Computed values

Q: What does r2SCAN+D3(BJ) give for PtS2 (P63mc)?
A: The theoretical smallest direct gap is 1.260 eV.

Q: What does DFT (PBEsol) give for Ba6Mg5Ag(100) surface (Cmmm) (film 9.0 angstroms in thickness)?
A: The surface energy is 0.48 J/m2.

Q: What does r2SCAN-L give for Ni2AuInSb (P3m1)?
A: The density of states within about 0.2 eV of the Fermi level is 0.404 states/eV per atom.

Task: estimate the DFT (LDA) result for an arsenic-on-carbon substitution (AsC) in HgCN2 (P21/c) (1/8 substitution).
Answer: net spin moment of the cell 0.992 μB and largest spin moment on one atom 0.134 μB

Task: estimate the DFT (r2SCAN) result for cuprite Cu2O(311) surface (film 6.4 angstroms in thickness).
Answer: mean distance to the nearest neighbour 1.874 Å, distance between the film's outermost nuclei 4.919 Å and shortest distance between two atoms 1.836 Å

Q: What does DFT (r2SCAN) give for a neutral aluminum monovacancy (VAl) (site 2 of 4) in Sc3InAl4N8 (Cm) (cell size N_atoms = 32) (remark: doubtful: the moment doesn't fit the electron count, so bands are partly filled on this k-mesh)?
A: The net spin moment of the cell is 2.75 μB and the largest spin moment on one atom is 0.465 μB.

Q: What does DFT (r2SCAN) give for a neutral N vacancy (site 2 of 2) in ScTi5N6 (C2/m) (36-atom cell)?
A: The density of states within about 0.4 eV of the Fermi level is 0.382 states/eV per atom.

Task: estimate the DD-RSH-CAM result for a neutral Zn interstitial in Cd3ZnSe4 (P-43m) (32-atom cell).
Answer: theoretical widest gap near the Fermi level 1.202 eV and theoretical gap between filled and empty levels 1.202 eV

Task: estimate the hybrid DFT (HSE06) result for a neutral Al vacancy (site 3 of 3) in ScGa3Al3N7 (Cm) (42-atom cell).
Answer: theoretical widest gap near the Fermi level 1.683 eV, theoretical gap between filled and empty levels 0.773 eV, net spin moment of the cell 3 μB and largest spin moment on one atom 0.645 μB

Q: What does DFT (r2SCAN) give for Ni2Si (P-62m)?
A: The lattice constant a is 6.377 Å and the lattice constant c is 2.735 Å.

Task: estimate the DFT (PBEsol) result for the (11-20) surface of Co2Ag2Cu (R3m) (8.0 Å film).
Answer: work function 4.33 eV

Q: What does DFT (PBEsol) give for Hf2TaWSi2 (Pmn21)?
A: The density of states within about 0.4 eV of the Fermi level is 0.270 states/eV per atom.